{"formula": "Sr5P3F", "sg": "P6_3/mcm, no. 193", "case": "p-type transport", "xc": "HSE06 + spin-orbit coupling", "Seebeck coefficient (1e+18 cm⁻³ doping, 900 K) [μV K⁻¹]": 476, "Seebeck coefficient (1e+19 cm⁻³ doping, 900 K) [μV K⁻¹]": 282, "Seebeck coefficient (1e+20 cm⁻³ doping, 900 K) [μV K⁻¹]": 118}
{"formula": "Ag3CrO4Cl", "sg": "P4/nmm, no. 129", "case": "p-type transport", "xc": "HSE06 + spin-orbit coupling", "Seebeck coefficient (1e+18 cm⁻³ doping, 900 K) [μV K⁻¹]": 764, "Seebeck coefficient (1e+19 cm⁻³ doping, 900 K) [μV K⁻¹]": 566, "Seebeck coefficient (1e+20 cm⁻³ doping, 900 K) [μV K⁻¹]": 367, "Seebeck coefficient (1e+21 cm⁻³ doping, 900 K) [μV K⁻¹]": 168}
{"formula": "AgBiZnO4", "sg": "Imma, no. 74", "case": "p-type transport", "xc": "HSE06 + spin-orbit coupling", "Seebeck coefficient (1e+18 cm⁻³ doping, 900 K) [μV K⁻¹]": -188, "Seebeck coefficient (1e+19 cm⁻³ doping, 900 K) [μV K⁻¹]": -187, "Seebeck coefficient (1e+20 cm⁻³ doping, 900 K) [μV K⁻¹]": 5, "Seebeck coefficient (1e+21 cm⁻³ doping, 900 K) [μV K⁻¹]": 254}
{"formula": "monoclinic ScOF", "sg": "P21/c", "case": "electrons", "xc": "HSE06 + spin-orbit coupling", "Seebeck coefficient (1e+18 cm⁻³ doping, 900 K) [μV K⁻¹]": -852, "Seebeck coefficient (1e+19 cm⁻³ doping, 900 K) [μV K⁻¹]": -654, "Seebeck coefficient (1e+20 cm⁻³ doping, 900 K) [μV K⁻¹]": -456, "Seebeck coefficient (1e+21 cm⁻³ doping, 900 K) [μV K⁻¹]": -260}
{"formula": "SrMg2Sb2", "sg": "P-3m1, no. 164", "case": "conduction-band electrons", "xc": "r²SCAN + spin-orbit coupling", "Seebeck coefficient (1e+18 cm⁻³ doping, 900 K) [μV K⁻¹]": -648, "Seebeck coefficient (1e+19 cm⁻³ doping, 900 K) [μV K⁻¹]": -457, "Seebeck coefficient (1e+20 cm⁻³ doping, 900 K) [μV K⁻¹]": -263, "Seebeck coefficient (1e+21 cm⁻³ doping, 900 K) [μV K⁻¹]": -93}
{"formula": "Cu2GaAlO4", "sg": "P-3m1, no. 164", "case": "conduction-band electrons", "xc": "HSE06 + spin-orbit coupling", "Seebeck coefficient (1e+18 cm⁻³ doping, 900 K) [μV K⁻¹]": -561, "Seebeck coefficient (1e+19 cm⁻³ doping, 900 K) [μV K⁻¹]": -364, "Seebeck coefficient (1e+20 cm⁻³ doping, 900 K) [μV K⁻¹]": -177}
{"formula": "Ba5ZrN4F2", "sg": "Amm2, no. 38", "case": "p-type transport", "xc": "r²SCAN + spin-orbit coupling", "remark": "The undoped crystal's own electrons and holes change the coefficient by 10 μV/K or more up to 10¹⁸ per cm³ at 900 K, and the second set's often at heavier doping and lower temperature too. Those values hang on the gap, and on giving electrons and holes the same relaxation time. r2SCAN usually makes a gap too narrow. HSE06 gives these bands a gap of 1.81 eV", "Seebeck coefficient (1e+18 cm⁻³ doping, 900 K) [μV K⁻¹]": 728, "Seebeck coefficient (1e+19 cm⁻³ doping, 900 K) [μV K⁻¹]": 545, "Seebeck coefficient (1e+20 cm⁻³ doping, 900 K) [μV K⁻¹]": 348, "Seebeck coefficient (1e+21 cm⁻³ doping, 900 K) [μV K⁻¹]": 163}
{"formula": "zirconium titanate", "sg": "I4_1/a, no. 88", "case": "p-type transport", "xc": "HSE06 + spin-orbit coupling", "Seebeck coefficient (1e+18 cm⁻³ doping, 900 K) [μV K⁻¹]": 836, "Seebeck coefficient (1e+19 cm⁻³ doping, 900 K) [μV K⁻¹]": 638, "Seebeck coefficient (1e+20 cm⁻³ doping, 900 K) [μV K⁻¹]": 440, "Seebeck coefficient (1e+21 cm⁻³ doping, 900 K) [μV K⁻¹]": 248}
{"formula": "CaGa2", "sg": "P6_3/mmc, no. 194", "case": "p-type transport", "xc": "r²SCAN + spin-orbit coupling", "remark": "The undoped crystal's own electrons and holes change the coefficient by 10 μV/K or more up to 10²⁰ per cm³ at 300 K, up to 10²⁰ at 600 K and up to 10²¹ at 900 K, and the second set's often at heavier doping and lower temperature too. Those values, of which some even have their sign reversed, hang on the overlap, and on giving electrons and holes the same relaxation time. r2SCAN can close a real gap. HSE06 gives these bands no gap", "Seebeck coefficient (1e+18 cm⁻³ doping, 900 K) [μV K⁻¹]": -36, "Seebeck coefficient (1e+19 cm⁻³ doping, 900 K) [μV K⁻¹]": -36, "Seebeck coefficient (1e+20 cm⁻³ doping, 900 K) [μV K⁻¹]": -31, "Seebeck coefficient (1e+21 cm⁻³ doping, 900 K) [μV K⁻¹]": 27}
{"formula": "Al4(P2S6)3", "sg": "C2, no. 5", "case": "p-type transport", "xc": "HSE06 + spin-orbit coupling", "Seebeck coefficient (1e+18 cm⁻³ doping, 900 K) [μV K⁻¹]": 774, "Seebeck coefficient (1e+19 cm⁻³ doping, 900 K) [μV K⁻¹]": 576, "Seebeck coefficient (1e+20 cm⁻³ doping, 900 K) [μV K⁻¹]": 378, "Seebeck coefficient (1e+21 cm⁻³ doping, 900 K) [μV K⁻¹]": 184}
{"formula": "Mg2ZnSe2S", "sg": "Cmc2_1, no. 36", "case": "p-type transport", "xc": "HSE06 + spin-orbit coupling", "Seebeck coefficient (1e+18 cm⁻³ doping, 900 K) [μV K⁻¹]": 716, "Seebeck coefficient (1e+19 cm⁻³ doping, 900 K) [μV K⁻¹]": 518, "Seebeck coefficient (1e+20 cm⁻³ doping, 900 K) [μV K⁻¹]": 324, "Seebeck coefficient (1e+21 cm⁻³ doping, 900 K) [μV K⁻¹]": 150}
{"formula": "Na3AgO2", "sg": "Ibam, no. 72", "case": "conduction-band electrons", "xc": "HSE06 + spin-orbit coupling", "Seebeck coefficient (1e+18 cm⁻³ doping, 900 K) [μV K⁻¹]": -583, "Seebeck coefficient (1e+19 cm⁻³ doping, 900 K) [μV K⁻¹]": -386, "Seebeck coefficient (1e+20 cm⁻³ doping, 900 K) [μV K⁻¹]": -197}
{"formula": "TiSnO4", "sg": "I41md", "case": "electrons", "xc": "HSE06 + spin-orbit coupling", "Seebeck coefficient (1e+18 cm⁻³ doping, 900 K) [μV K⁻¹]": -657, "Seebeck coefficient (1e+19 cm⁻³ doping, 900 K) [μV K⁻¹]": -459, "Seebeck coefficient (1e+20 cm⁻³ doping, 900 K) [μV K⁻¹]": -266, "Seebeck coefficient (1e+21 cm⁻³ doping, 900 K) [μV K⁻¹]": -108}
{"formula": "stannite Cu2CdGeTe4", "case": "conduction-band electrons", "xc": "r²SCAN + spin-orbit coupling", "remark": "The undoped crystal's own electrons and holes change the coefficient by 10 μV/K or more up to 10¹⁹ per cm³ at 300 K, up to 10¹⁹ at 600 K and up to 10²⁰ at 900 K, and the second set's often at heavier doping and lower temperature too. Those values hang on the gap, and on giving electrons and holes the same relaxation time. r2SCAN usually makes a gap too narrow. HSE06 gives these bands a gap of 0.48 eV", "Seebeck coefficient (1e+18 cm⁻³ doping, 900 K) [μV K⁻¹]": -29, "Seebeck coefficient (1e+19 cm⁻³ doping, 900 K) [μV K⁻¹]": -45, "Seebeck coefficient (1e+20 cm⁻³ doping, 900 K) [μV K⁻¹]": -116, "Seebeck coefficient (1e+21 cm⁻³ doping, 900 K) [μV K⁻¹]": -57}
{"formula": "KNaMoO2F4", "sg": "P4/nmm, no. 129", "case": "p-type transport", "xc": "r²SCAN + spin-orbit coupling", "remark": "The holes are so heavy that they may hop rather than move in bands, which the calculation assumes", "Seebeck coefficient (1e+18 cm⁻³ doping, 900 K) [μV K⁻¹]": 814, "Seebeck coefficient (1e+19 cm⁻³ doping, 900 K) [μV K⁻¹]": 616, "Seebeck coefficient (1e+20 cm⁻³ doping, 900 K) [μV K⁻¹]": 417, "Seebeck coefficient (1e+21 cm⁻³ doping, 900 K) [μV K⁻¹]": 214}
{"formula": "AsSe2", "sg": "C2/m, no. 12", "case": "conduction-band electrons", "xc": "r²SCAN + spin-orbit coupling", "remark": "The undoped crystal's own electrons and holes change the coefficient by 10 μV/K or more up to 10¹⁹ per cm³ at 900 K, and the second set's often at heavier doping and lower temperature too. Those values hang on the gap, and on giving electrons and holes the same relaxation time. r2SCAN usually makes a gap too narrow. HSE06 gives these bands a gap of 1.08 eV", "Seebeck coefficient (1e+18 cm⁻³ doping, 900 K) [μV K⁻¹]": -212, "Seebeck coefficient (1e+19 cm⁻³ doping, 900 K) [μV K⁻¹]": -369, "Seebeck coefficient (1e+20 cm⁻³ doping, 900 K) [μV K⁻¹]": -207, "Seebeck coefficient (1e+21 cm⁻³ doping, 900 K) [μV K⁻¹]": -95}